- BePtHf (Pnma): r2SCAN cell volume per atom 14.8 Å3/atom
- technetium(III) iodide (Pmmn): r2SCAN largest atomic magnetic moment 1.29 Bohr magnetons, μ_0M_s 0.00 T, magnetic energy difference ΔE = E<sub>other</sub> − E<sub>FM</sub> (lowest-energy other order) -63 meV per magnetic atom
- K2NaMnCl6 (P21/c): r2SCAN+U ΔH<sub>f</sub> -1.83 eV atom⁻¹
- IrTeI (P3m1): r2SCAN+D4 cell volume per atom 28.2 Å3/atom
- KBe2H5 (P321): a learned potential energy above this crystal of the lowest-lying other polymorph found in a search (ML potential only, both structures optimized) -2 meV/atom
- EuHF<sub>3</sub> (P2<sub>1</sub>/m): r2SCAN (remark: the magnetic order is undecided) magnetic moment per atom 1.40 μB per atom
- ordered Zr<sub>0.5</sub>Ti<sub>0.5</sub>Rh (Fm-3m): r2SCAN density ρ 8.79 g/cm3, energy relative to competing phases 123 meV/atom, density of states at the Fermi energy 1.09 per eV per atom
- Cr<sub>3</sub>AlS<sub>6</sub> (Pna2<sub>1</sub>): r2SCAN computed band gap E<sub>g</sub> 0.22 eV
- Fe<sub>2</sub>Cs<sub>8</sub>O<sub>3</sub>Te<sub>4</sub> (P-3m1): r2SCAN+rVV10 magnetic moment per atom 0.00 μB per atom
- LN (Pnma): PBE magnetic moment per atom 0.00 μB per atom
- Ca<sub>3</sub>SiI<sub>2</sub> (P-3m1): r2SCAN+rVV10 cell volume per atom 33.9 Å3/atom
- VMn<sub>2</sub>O<sub>4</sub> (I4<sub>1</sub>/amd): r2SCAN+U (remark: the magnetic order is undecided) largest atomic magnetic moment 4.19 Bohr magnetons, μ_0M_s 0.15 T, magnetic energy difference ΔE = E<sub>other</sub> − E<sub>FM</sub> (lowest-energy other order) -18 meV per magnetic atom
- PH<sub>6</sub>N (Cm): r2SCAN+D4 cell volume per atom 11.0 Å3/atom
- GaFeCa<sub>2</sub>O<sub>6</sub> (P2<sub>1</sub>/c): PBE cell volume per atom 10.8 Å3/atom
- MoHfBa<sub>2</sub>O<sub>6</sub> (P4/mmm): r2SCAN+U ΔH<sub>f</sub> -3.17 eV atom⁻¹
- La2SiN3H (Immm): r2SCAN density ρ 6.57 g/cm3, energy relative to competing phases 203 meV/atom, cohesive energy of the solid 5.39 eV atom⁻¹